Calculated properties

Compound & Space group & Case & Functional & Remark & Result \\
\hline
SiC (4H polytype, (11$\bar{2}$0) face, H-covered) & - & reaction Al(CH3)3(g) + H* → Al(CH3)2* + CH4(g) (exchange with a surface group; the two bonds swap partners) at a surface Si atom, 1.07 nm² cell & r2SCAN+rVV10 & - & zero-point correction to the barrier height measured from the adsorbed reactants -0.01 eV; vibrational zero-point contribution to the saddle-point energy relative to the reactants at infinite separation 0.01 eV; ΔE$_{ZPE}$ for reactant adsorption before reaction 0.03 eV; ΔZPVE from isolated reactants to isolated products 0.06 eV \\
C-type yttrium(III) oxide & - & aluminum-on-yttrium substitution, charge +2, C2 symmetry, local vibrational mode: the highest of 2, mainly a stretch of O-Al & PBEsol at r2SCAN's lattice & its lab check passed, but had no case like this; may lie within the host's longitudinal optical band & harmonic wavenumber 603 cm⁻¹ \\
hydroxylated monoclinic HfO2(-111), with 2.3 terminal OH and 2.3 bridging OH per nm² & - & surface Hf atom (bonded to 6 O, and to O of the adsorbate; 1.6 Å below the adsorbate-free surface's top heavy atom) beside the adsorbed product of the step O-H* + VOCl3 → O-VOCl2* + HCl, coverage 0.76 per nm² & r2SCAN ΔSCF on r2SCAN+rVV10 geometries & its lab check passed, but had no case like this; the product may have lower forms; less sure for a transition metal in a compound & ΔBE(Hf 4f7/2) vs. the substrate peak 0.11 eV; initial-state term of ΔE$_{B}$(Hf 4f7/2) relative to the substrate line 0.02 eV; final-state component of the Hf 4f7/2 CLS (referenced to the substrate line) 0.09 eV \\
near-interface N_O in an a-SiO$_{2}$/a-InGaZnO$_{4}$ stack & - & 0.8 Å into the amorphous InGaZnO4 from interface 1, at a site bonded to 1 Ga + 1 In + 1 Si & TASK & one site in one model; shallow levels aren't counted; includes a wider rearrangement of the stack; a more oxidized form may be more stable & stable charge state at the VBM of amorphous InGaZnO$_{4}$ 5 e; stable defect charge for the Fermi level at the bottom of the conduction band of amorphous InGaZnO$_{4}$ -1 e \\
subsurface N_i at the Si/Ti-terminated C54-TiSi$_{2}$(131) surface & - & axes a < b < c, 1.4 N atoms/nm², most stable site 2.15 to 4.3 Å deep & BEEF-vdW on rescaled rev-vdW-DF2 geometries & the same calculation in rev-vdW-DF2 missed its lab check on pure metals & N absorption energy E$_{abs}$ referenced to gas-phase NH$_{3}$ − 3/2 H$_{2}$ (negative values are exothermic) 1.50 eV; energy relative to the N adatom 2.15 eV \\
1 ML Ge/Si(001)-2×1, otherwise clean & - & band of the scissor of SiH2 bonded to two Ge (one mode per cell) at the reacting site before the step SiH2* → SiH* + H* (bridging neighbouring atoms of two dimers in one row (Ge and Ge)), 2.4 nm² cell & DFT-PBEsol & not checked against measurements & integrated IR absorption intensity per cell, polarised along the surface normal 39 km/mol \\
wurtzite AlN with Y on 33.3% of the cation sites & - & (0001) film at +1% biaxial strain, one quasi-random Al32Y16N48 cell, uniform polarization reversal through the layered hexagonal structure & r2SCAN+rVV10 & - & spontaneous polarisation along c, taken as half the switched charge 99.9 μC/cm²; mean anion shift relative to the cation sublattice 1.043 Å; anion effective charge Z$_{eff}$ averaged over its displacement -3.02 e \\
α-aluminium oxide & - & calcium-on-aluminum substitution neighboring a germanium-on-aluminum substitution, charge +2, spin 1, about C1 symmetry, nucleus: O with 4 Al at 1.88 to 2.15 Å and 1 O at 2.13 Å, 7.14 Å from the atom with the most spin & PBEsol on HSE06 geometries & - & a$_{iso}$(¹⁷O) -17.2 MHz; ¹⁷O anisotropic hfi parameter (A∥ − a)/2 -31.4 MHz; ¹⁷O quadrupolar coupling constant C$_{Q}$ -6.06 MHz; Voronoi spin population of the atom 0.391 electrons \\
GaAs (gallium(III) arsenide) & - & platinum-on-gallium substitution, charge 0, spin 3/2, about Td symmetry, nucleus: Ga with 4 As at 2.45 to 2.46 Å, 8.01 Å from the atom with the most spin, mean of 12 alike & hybrid DFT (HSE06) & the ground state is unsure; the isotropic part lacks core polarization & ⁶⁹Ga isotropic hyperfine coupling 5.27 MHz; b(⁶⁹Ga) (axial hf term, A∥ = a + 2b) 0.61 MHz \\
the reaction Co(iPr-dad)2* → Co(CH3CH(CH3)NCHCNCH(CH3)CH3)(iPr-dad)* + H* on Si-terminated CoSi2(111) precovered with 4.0 CH3 per nm² & - & 1.49 nm² cell, iPr-dad: 1,4-diisopropyl-1,4-diazabutadiene & harmonic transition-state theory on rev-vdW-DF2 & this method missed its lab check on clean surfaces' barriers; the layer rearranges into a higher form than its reference, and a lower one may exist; any barrier to entering the layer is left out; may be too fast, as any rise to the separated fragments isn't counted & log10(s$_{r}$) at 300 °C, with s$_{r}$ the reactive sticking coefficient without blocking by the layer -4.0 \\
α-quartz SiO2 & P3221 & Ge on Si's site next to interstitial Cu, charge 0, spin 1/2, about C1 symmetry, nucleus: Cu with 2 O at 1.93 to 1.98 Å and 1 Ge at 2.33 Å, part of the defect and with the most spin & DD-PBE0 on HSE06 geometries & this charge is never the stable one & Voronoi spin population of the atom 0.290 electrons \\
HF-mediated Si–Ge bond scission in the SiGe model cluster Si(GeH$_{3}$)(OH)$_{2}$-GeH$_{3}$ in water & - & 6 further explicit waters, etchant at 1 mol/L, associative path & ωB97M-V/C-PCM//B3LYP-D4 & this method missed its lab check & ΔG of the reactant complex vs. separated reactants (25 °C) 15.6 kJ mol⁻¹; G$_{rel}$ of the 1st TS (forming Si–F bond, 25 °C, zero at separated reactants) 63.3 kJ mol⁻¹; G$_{rel}$ of the 1st intermediate (adduct, T = 25 °C, referenced to separated reactants) 45.3 kJ mol⁻¹; ΔG of TS2 vs. separated reactants (Si–Ge cleavage, 25 °C) 52.1 kJ mol⁻¹; relative Gibbs energy ΔG of INT2 (bond cleaved, incoming group bound to the central atom, 25 °C, separated reactants as zero) 34.1 kJ mol⁻¹; Gibbs free energy of TS3 (H transfer) relative to the separated reactants at 25 °C 39.3 kJ mol⁻¹ \\
MgO (magnesia) & - & gallium-on-magnesium substitution, net spin 1 μB at charge 0 and 0 μB at charge -1 & DFT (r2SCAN) & one charge is never the lowest (negative U) & mass-weighted structural difference ΔQ = (Σ m$_{i}$ ΔR_i²)^½ between charge states 0 and -1 1.46 amu^½ Å; maximum atomic displacement between charge states 0 and -1 0.13 Å \\
pristine Ir(111) slab & - & band of the symmetric C-H stretch of CH3 bonded to C (the lower in wavenumber of 2 such; one mode per cell) at the reacting site before the step ZnEt* → Zn* + Et* (earlier: ZnEt2 dissociates at its bond to Et), 1.0 nm² cell & r2SCAN+rVV10 & such values missed their lab check in r2SCAN+rVV10; noisy force constants & harmonic wavenumber 2946 cm⁻¹; anharmonic wavenumber estimated from a Morse potential 2813 cm⁻¹; vibrational wavenumber in the harmonic approximation with hydrogen exchanged for deuterium 2116 cm⁻¹ \\
Ge (germanium) & - & manganese interstitial defect, at the measured lattice, charge +2, spin 5/2, about Td symmetry, nucleus: Ge with 4 Ge at 2.44 to 2.45 Å, 5.02 Å from the atom with the most spin, mean of 4 alike & hybrid DFT (HSE06) & the isotropic part lacks core polarization & isotropic hyperfine coupling A$_{iso}$ of the ⁷³Ge nucleus -1.16 MHz; anisotropic ⁷³Ge hyperfine coupling constant b (A∥ = a + 2b) -0.20 MHz \\
gaseous V(vinyl)4 & - & name: tetravinylvanadium & B2GP-PLYP-D3(BJ)//ωB97X-D3(BJ) & not checked against measurements & vertical ionization energy 6.79 eV; adiabatic ionization energy (rearranged cation) 4.96 eV; vertical first electron affinity 1.37 eV; adiabatic electron affinity (EA_a) 1.84 eV; anion vertical detachment energy 2.13 eV \\
(111) surface of aluminum, initially bare, with 7.3 fluorine atoms added per square nanometer & - & recoil ejection of AlF from the surface, kick along the outward normal to the group AlF as a whole, which has 3 Al-F bonds to the surface and whose Al lies 1.58 Å below the highest atom, 0.83 nm² cell at 0 K, one trajectory after a recoil of 9.413 eV & r2SCAN molecular dynamics & - & Δz(AlF, t = 129.48 fs) 3.51 Å \\
HfB2 & P6/mmm & interstitial Cl, under 1 bar of Cl2, if no compound forms & DFT (r2SCAN) & not checked against measurements & log10 of the equilibrium concentration of dissolved Cl in atoms per host atom at 100 °C -172.3; log10 of the equilibrium concentration of dissolved Cl in atoms per host atom at 400 °C -97.8; log10 of the equilibrium concentration of dissolved Cl in atoms per host atom at 800 °C -63.2 \\
gas-phase ligand exchange Ir(hfac)(CO)2 + SiH2Cl2 → IrCl(CO)2 + SiH2ClOC(CF3)(CHC(CF3)(O)) & - & hfac: hexafluoroacetylacetonate & PBE0-D3(BJ)//ωB97X-D3(BJ) & not checked against measurements & Δ$_{r}$H(298 K) 114.3 kJ mol⁻¹ \\
c-boron monophosphide & - & titanium interstitial defect, charge +1, 3 unpaired electrons, no free-carrier scattering, 1e20 defects/cm³ & r2SCAN + T-matrix and Boltzmann transport & this method missed its lab check on dopants that give free carriers; leaves out scattering by the defect's spin or reorientation & κ$_{L}$ (300 K, massless defect, IFC perturbation only) 245 W/mK \\
the reaction AlH3(N(CH3)3)* → AlH3* + N(CH3)3* on Mo(110) precovered with 10.7 O per nm² & - & 1.12 nm² cell & RPBE//rev-vdW-DF2 & the layer has a lower arrangement that the search missed; the layer rearranges into a higher form than its reference, and a lower one may exist; only an estimate, as no saddle converged; further bonds break past the saddle & apparent activation energy relative to the gas-phase reactant -0.59 eV \\
gaseous Al(CH3S)(CH3)Cl & - & - & ωB97X-D3(BJ) & - & magnitude of the dipole moment 0.32 D \\
a regular Si-O bond near the interface of HfO2/SiO2 on Si0.75Ge0.25(001) strained to Si & - & 1.7 Å into the amorphous SiO2 from interface 1, the upper (001) face of Si0.75Ge0.25 against SiO2, total charge 0, reaction: among the atoms of Si-O + H2, a step that breaks Hf-H and H-H and forms O-H and Si-H & r2SCAN+rVV10 & one path at one site in one model; a more direct path may be much lower; not checked against measurements & apparent reaction barrier measured from the isolated neutral site and gaseous H$_{2}$ 2.62 eV \\
m-zirconium oxide & - & lanthanum-on-zirconium substitution neighboring a titanium-on-zirconium substitution, charge -2, spin 1/2, about C1 symmetry, nucleus: Zr with 7 O at 2.06 to 2.23 Å, 3.27 Å from the atom with the most spin & r2SCAN on HSE06 geometries & not checked against measurements & ⁹¹Zr quadrupole coupling constant C$_{Q}$ -26.0 MHz \\
clean platinum (111) surface & - & reaction OH* → O* + H* (ligand's decomposition on a metal; following H2O → OH* + H), 1.07 nm² cell & RPBE//r2SCAN+rVV10 & not checked against measurements; its electronic state is in doubt & activation energy E$_{a}$ 1.00 eV; reverse barrier height E$_{b}$,rev 0.59 eV \\
wurtzite AlN & P63mc & Si on Al's site next to a vacancy of N, charge -1, Cs symmetry, local vibrational mode: the highest of 2, mostly of atoms other than the defect's Si, in a phonon gap & RPBE at r2SCAN's lattice & its lab check passed, but had no case like this & harmonic wavenumber 599 cm⁻¹ \\
near-interface oxygen vacancy in a-La$_{2}$O$_{3}$/a-SiO$_{2}$ & - & 5.8 Å into the amorphous SiO2 from interface 2, at a site bonded to 2 Si & hybrid DFT (HSE06) & one site in one model & net magnetic moment (spin only) in charge state +1 1 μ_B; minimum silicon–silicon separation across the vacancy in the +1 charge state 5.53 Å; Hirshfeld spin moment of the Si atom carrying the most spin, charge state +1 0.61 μ_B \\
Aurivillius-phase SBT & Cmc2$_{1}$ & cadmium-on-tantalum substitution, with the pure elements as reservoirs & r2SCAN with HSE06 band edges & not checked against measurements & formation energy ΔE$_{f}$ with the Fermi level at the center of the bandgap 9.39 eV; energetically most favorable charge state, Fermi level halfway between VBM and CBM -3 e \\
non-crystalline In–Ga–Zn oxide with [In]:[Ga]:[Zn] = 3:2:1 & - & Ga atom (bonded to 4 O; 3.76 Å from the defect) at an O vacancy holding one H (charge -1; as H on metal; the missing O was bonded to 2 In and 2 Ga; nearest metals Ga at 1.6 Å, In at 2.1 Å, Ga at 2.2 Å, In at 2.8 Å and Zn at 3.4 Å) & HSE06 on r2SCAN geometries & such values missed their lab check; a learned potential made the glass; it may ionize in a larger cell; metals trap two of the electrons, and in HSE06 such forms are almost never as stable as charge +1 & ⁷¹Ga quadrupolar coupling constant C_Q 16.9 MHz \\
Hf(NH)Cl$_{2}$ on the mixed hafnium/nitrogen-terminated HfN (100) surface & - & - & rev-vdW-DF2 & - & total net Bader charge summed over the adsorbate atoms -0.81 e; adsorption-induced work function change at a coverage of one adsorbate per 1.03 nm² 0.58 eV; harmonic ν$_{max}$ of the adsorbate 3443 cm⁻¹ \\
CO$_{2}$ on the (111) face of fluorinated bixbyite In$_{2}$O$_{3}$ with 3.4 bridging F/nm² & - & coverage 0.56 per nm², intact & rev-vdW-DF2//r2SCAN+rVV10 & not checked against measurements; a bond of the surface opens & energy of adsorption, negative when adsorption is favorable -0.15 eV \\
GaP (gallium(III) phosphide) & - & fluorine-on-phosphorus substitution, charge +2, F relaxed off the site & r2SCAN + T-matrix & not checked against measurements; the defect's scattering is probably a little low; a charged defect's resonance can depend on the cell's size & lowest frequency of resonant phonon scattering, identified from phase shifts, sharp or broad 2.5 THz \\